According to r²SCAN, a neutral Zn vacancy (next to 3 Se and 1 Te) in ordered ZnSe₀.₄Te₀.₆ [Imm2, orthorhombic] (30-atom simulation cell) has a mean radial displacement of the defect's first coordination shell (positive outward) of -0.054 Å and a largest displacement of a host atom of 0.187 Å.